Relaxed structures from a DFT study of the aqueous cleavage of the Si-N bond of Si(NH2)2(OH)-NHSiH3 (a cluster model of silicon nitride) by H3PO4; 4 further explicit waters

They can include metastable forms and fragments. Learned potentials proposed many of the starting structures.

The reactants' complex (20 H, 3 N, 9 O, 1 P and 2 Si atoms, singlet), relaxed in B3LYP-D4 in a continuum of water:
35
pbc="F F F"
N 1.57 -0.543 -0.597
Si 1.739 0.274 1.03
N 2.51 -0.875 1.993
O 0.214 0.675 1.424
N 2.668 1.686 0.868
Si 2.114 3.334 0.773
O -3.26 -0.167 -1.752
P -2.928 0.299 -0.267
O -4.155 0.914 0.317
O -2.592 -1.11 0.445
O -1.668 1.15 -0.257
O -1.232 -1.325 -3.059
O 0.069 1.088 -2.359
O -0.487 -2.501 -0.708
O -1.569 -0.824 2.861
H 2.472 -0.856 -0.974
H 1.138 0.1 -1.307
H 2.198 -1.844 2.032
H 3 -0.604 2.842
H -0.802 -0.308 2.517
H 3.681 1.563 0.827
H 0.919 3.418 -0.1
H 3.216 4.146 0.207
H 1.747 3.89 2.102
H -2.507 -0.584 -2.263
H -0.515 0.877 0.742
H 0.937 -1.374 -0.569
H -1.474 -1.9 -3.8
H -0.9 -1.917 -2.341
H -0.297 0.332 -2.86
H -0.599 1.216 -1.641
H -0.483 -3.444 -0.489
H -1.258 -2.108 -0.236
H -2.272 -1.025 1.397
H -1.194 -1.652 3.198

The products' complex (20 H, 3 N, 9 O, 1 P and 2 Si atoms, singlet), relaxed in B3LYP-D4 in a continuum of water:
35
pbc="F F F"
N -0.236 2.294 0.928
Si 0.841 0.839 1.612
N 1.877 -0.673 2.319
O 0.679 1.529 3.108
N -2.298 0.971 -1.933
Si -3.192 0.373 -3.311
O -1.868 -1.954 0.189
P -0.477 -1.403 0.068
O -0.361 -0.227 1.151
O -0.262 -0.671 -1.327
O 0.678 -2.353 0.253
O 2.017 1.26 0.552
O 4.204 -0.248 0.205
O -3.741 -0.006 0.6
O 2.98 -2.272 -1.11
H -0.382 2.208 -0.082
H -1.165 2.322 1.359
H 1.466 -1.062 3.174
H 1.855 -1.439 1.628
H 3.385 -3.145 -0.996
H -2.816 0.912 -1.046
H -2.301 0.436 -4.494
H -3.563 -1.032 -3.02
H -4.431 1.141 -3.607
H -1.928 1.92 -2.029
H 1.094 1.112 3.876
H 0.193 3.21 1.088
H -3.105 -0.753 0.463
H -1.019 -0.029 -1.58
H 3.833 -1.017 -0.304
H 4.83 0.18 -0.398
H -4.598 -0.353 0.313
H 2.845 0.718 0.451
H 2.857 -0.461 2.529
H 2.108 -2.324 -0.632

An intermediate (20 H, 3 N, 9 O, 1 P and 2 Si atoms, singlet), relaxed in B3LYP-D4 in a continuum of water:
35
pbc="F F F"
N 2.162 -0.867 -0.454
Si 1.158 0.534 0.474
N 0.174 1.841 1.528
O 2.566 0.828 1.312
N 0.738 1.32 -0.999
Si 1.352 1.26 -2.621
O -2.111 -0.6 0.123
P -1.237 -1.331 1.117
O 0.211 -0.684 1.116
O -0.973 -2.822 0.613
O -1.729 -1.409 2.531
O -0.582 0.537 4.085
O -1.809 -0.935 -2.523
O 0.18 -2.614 -1.786
O -2.484 2.055 0.295
H 1.565 -1.452 -1.065
H 2.972 -0.552 -0.997
H 0.627 2.759 1.571
H -0.781 2.006 1.159
H -3.205 2.238 0.915
H -0.994 -0.205 3.575
H 1.13 -0.057 -3.266
H 2.818 1.51 -2.658
H 0.655 2.312 -3.397
H 0.154 0.129 4.565
H 2.57 1.526 1.981
H 2.543 -1.506 0.251
H 0.048 2.063 -0.897
H -0.545 -2.854 -0.292
H -1.977 -0.788 -1.554
H -2.606 -1.372 -2.856
H -0.52 -2.06 -2.224
H 0.318 -3.383 -2.358
H 0.045 1.508 2.5
H -2.435 1.066 0.238

An intermediate (20 H, 3 N, 9 O, 1 P and 2 Si atoms, singlet), relaxed in B3LYP-D4 in a continuum of water:
35
pbc="F F F"
N -0.888 0.176 -1.824
Si -0.668 0.786 0.012
N -2.185 -0.321 0.518
O -0.404 1.277 1.664
N 0.917 1.793 -0.588
Si 2.003 2.396 0.718
O -0.701 -2.782 0.336
P 0.645 -2.083 0.331
O 0.438 -0.535 0.268
O 1.372 -2.305 1.742
O 1.609 -2.519 -0.743
O -1.717 2.095 -0.407
O 2.01 -0.346 -2.323
O -2.074 -2.557 -1.983
O 0.313 -0.578 3.466
H 0.028 0.016 -2.271
H -1.394 0.859 -2.393
H -2.974 -0.256 -0.13
H -1.915 -1.318 0.587
H 0.057 0.147 2.83
H 0.606 2.585 -1.163
H 2.427 1.278 1.575
H 3.191 2.953 0.022
H 1.326 3.482 1.447
H -1.835 2.785 0.258
H -0.964 1.985 2.009
H -1.391 -0.725 -1.918
H 1.469 1.191 -1.224
H 0.998 -1.708 2.457
H 1.948 -1.188 -1.799
H 2.51 -0.558 -3.123
H -1.556 -2.753 -1.159
H -1.632 -3.057 -2.684
H -2.538 -0.036 1.435
H 0.97 -0.18 4.057

An intermediate (20 H, 3 N, 9 O, 1 P and 2 Si atoms, singlet), relaxed in B3LYP-D4 in a continuum of water:
35
pbc="F F F"
N 0.279 -0.932 3.108
Si -0.381 -0.337 1.324
N -1.929 -1.079 1.656
O 0.836 -1.319 0.707
N -0.006 1.304 1.712
Si -0.145 2.68 0.675
O -2.292 -1.151 -1.993
P -0.948 -0.367 -1.75
O 0.271 -1.209 -1.993
O -1.11 0.832 -2.739
O -0.963 0.194 -0.308
O 3.22 0.161 0.52
O 1.062 2.081 -3.336
O 2.64 0.19 -2.234
O -2.461 -3.065 -0.224
H 1.274 -0.72 3.233
H -0.215 -0.499 3.895
H -2.726 -0.575 1.267
H -2.153 -1.338 2.616
H -3.355 -3.407 -0.069
H 0.346 1.514 2.644
H -1.534 2.969 0.235
H 0.708 2.596 -0.535
H 0.321 3.848 1.472
H -2.42 -1.937 -1.36
H 0.8 -1.439 -0.268
H 0.189 -1.946 3.224
H 3.049 1.012 0.951
H 2.409 -0.37 0.691
H 1.222 2.06 -4.292
H 1.75 1.479 -2.939
H 2.927 0.294 -1.299
H 1.846 -0.389 -2.168
H -0.251 1.339 -2.982
H -2.26 -2.474 0.56

An intermediate (20 H, 3 N, 9 O, 1 P and 2 Si atoms, singlet), relaxed in B3LYP-D4 in a continuum of water:
35
pbc="F F F"
N 1.637 -1.093 0.393
Si 0.498 0.464 0.803
N -0.683 1.951 1.283
O 1.878 1.349 1.37
N 0.7 1.123 -0.879
Si 1.935 2.237 -1.34
O -3.407 -0.789 0.771
P -2.056 -1.41 0.638
O -0.948 -0.443 0.184
O -2.137 -2.578 -0.416
O -1.553 -2.068 1.99
O 0.161 -0.277 2.384
O 0.757 -0.937 -2.828
O 0.177 -3.154 -1.431
O -3.344 1.815 -0.078
H 1.127 -1.87 -0.042
H 2.395 -0.849 -0.249
H -0.228 2.851 1.107
H -1.577 1.955 0.765
H -4.018 2.319 0.402
H -0.819 -1.46 2.366
H 1.707 2.59 -2.77
H 3.282 1.618 -1.245
H 1.971 3.526 -0.593
H 0.763 -0.068 3.109
H 2.415 0.939 2.06
H 2.073 -1.469 1.239
H -0.195 1.319 -1.33
H -1.244 -2.862 -0.808
H 1.633 -0.939 -3.245
H 0.804 -0.228 -2.127
H 0.407 -2.405 -2.047
H 0.261 -3.971 -1.945
H -0.92 1.932 2.278
H -3.452 0.882 0.232

An intermediate (20 H, 3 N, 9 O, 1 P and 2 Si atoms, singlet), relaxed in B3LYP-D4 in a continuum of water:
35
pbc="F F F"
N -0.121 -1.882 0.162
Si 0.383 0.007 0.202
N 0.928 1.87 0.038
O 1.817 -0.325 1.081
N -0.604 0.322 1.675
Si -0.005 0.28 3.294
O -3.172 1.416 -1.027
P -2.401 0.016 -1.206
O -2.543 -0.369 -2.659
O -2.885 -0.986 -0.187
O -0.899 0.38 -0.923
O 1.376 -0.301 -1.429
O 3.563 -1.698 -0.797
O -0.065 -1.031 -3.508
O -2.172 2.625 1.162
H -1.15 -1.959 0.13
H 0.248 -2.403 -0.637
H 1.665 1.994 -0.661
H 0.15 2.476 -0.238
H -2.894 1.899 -0.197
H -1.557 1.889 1.432
H -1.134 0.608 4.208
H 1.052 1.304 3.485
H 0.541 -1.03 3.748
H 0.842 -0.569 -2.244
H 0.144 -0.53 -4.311
H 0.202 -2.361 1.006
H -1.001 -0.779 -3.271
H 2.537 -0.794 0.631
H -1.536 -0.092 1.595
H 4.431 -1.41 -1.121
H 3.557 -2.664 -0.893
H 2.195 -0.856 -1.368
H 1.296 2.231 0.922
H -2.787 2.724 1.904
